DFT results

HSE06 ΔSCF on r2SCAN+rVV10 geometries predicts that a surface Ga atom (bonded to 4 O, and to O of the adsorbate; 2.4 Å below the adsorbate-free surface's top heavy atom) beside intact adsorbed HCOOH on amorphous InGaZnO₄ with a surface OH density of 6.9 nm⁻² (coverage 0.86 per nm²) (remark: its lab check passed, but had no case like this; one small patch, and a learned potential made the glass; the surface is metastable, as it has a lower form) has a XPS chemical shift of Ga 2p3/2 from the substrate component of 0.67 eV.